First-principles data

1. YHfIrZn (F$\bar{4}$3m): PBEsol+SOC mean density of states in a window of roughly ±0.2 eV centred on E$_{F}$ 0.580 states/eV per atom, avg. Fermi velocity v$_{F}$ 3.322 10⁵ m/s
2. BeSiB (F$\bar{4}$3m): r²SCAN+SOC mean density of states in a window of roughly ±0.2 eV centred on E$_{F}$ 0.341 states/eV per atom, avg. Fermi velocity v$_{F}$ 10.33 10⁵ m/s, polarization-averaged intraband plasma energy 10.27 eV, product of resistivity and electron mean free path, averaged over directions 5.226 10⁻¹⁶ Ω m²
3. CuAg$_{2}$Pd (I4/mmm): PBEsol single-crystal elastic constant C33 180.2 GPa, single-crystal elastic constant C44 66.19 GPa, Voigt-Reuss-Hill Poisson ratio ν$_{VRH}$ 0.376, longitudinal sound speed in the polycrystalline material 4.314 km s⁻¹, transverse acoustic velocity v$_{T}$ in polycrystalline form 1.922 km s⁻¹, Debye temperature from elastic wave velocities 262.8 K
4. Pb$_{4}$MgS$_{5}$ (R$\bar{3}$m): TPSS calculated lowest direct band-gap energy E$_{dir}$ 0.655 eV
5. Ga$_{3}$AlP$_{2}$As$_{2}$ (R3m), ε$_{biax}$ = +3% in the (11$\bar{2}$0) plane: HSE06 calculated lowest direct band-gap energy E$_{dir}$ 1.486 eV
6. BaCaZn2Cd2 (P-3m1): r²SCAN+SOC formation energy -0.3 eV per atom
7. MgSc$_{2}$Hf (P4/mmm): PBEsol mean density of states in a window of roughly ±0.2 eV centred on E$_{F}$ 1.095 states/eV per atom, avg. Fermi velocity v$_{F}$ 2.104 10⁵ m/s, Hill-averaged shear modulus G$_{H}$ 36.27 GPa, Hill-averaged Young's modulus 90.98 GPa, single-crystal elastic constant C11 119.0 GPa, single-crystal elastic constant C12 21.82 GPa
8. CdMgS2 (Pmn21), +2.4% uniaxial strain along [001], other dimensions held: PBEsol (remark: without LO-TO splitting) highest Γ-point phonon frequency 335 cm⁻¹
9. KSnH (Ama2), ε$_{biax}$ = -1% in the (001) plane: PBEsol lowest optical phonon frequency at Γ (imaginary shown as negative) 38.58 cm⁻¹
10. TlCdFCl$_{2}$ (P2$_{1}$/m): mTASK calculated lowest direct band-gap energy E$_{dir}$ 5.913 eV
11. PdSi (Cmcm): HSE06 mean density of states in a window of roughly ±0.2 eV centred on E$_{F}$ 0.242 states/eV per atom, avg. Fermi velocity v$_{F}$ 6.637 10⁵ m/s
12. Ta5Sn (Cmmm): r²SCAN+SOC calculated bandgap 0.0 eV
13. WHfMoO6 (tungsten hafnium molybdenum oxide) (P312, #149): PET-OMat-S (machine-learned potential) (remark: without LO-TO splitting) highest Γ-point phonon frequency 723 cm⁻¹
14. Y$_{2}$In$_{2}$AlN$_{5}$ (R$\bar{3}$m): HISS lowest optical phonon frequency at Γ (imaginary shown as negative) 81.15 cm⁻¹
15. Ti$_{2}$Zr$_{2}$BiSb (Cmcm): r²SCAN volume per atom 22 Å³/atom
16. CaRuSi$_{2}$ (P4/mmm): WC formation energy -0.5 eV per atom